DFT results

When PdTe₂ (space group P-3m1) is calculated with LDA, the density of states within about 0.4 eV of the Fermi level is 0.467 states/eV per atom. We ran r2SCAN on a neutral vacancy on the indium sublattice in w-InN (36-atom cell) and found that its mean outward shift of the defect site's first shell of neighbours is 0.227 Å and its largest shift of a host atom is 0.266 Å.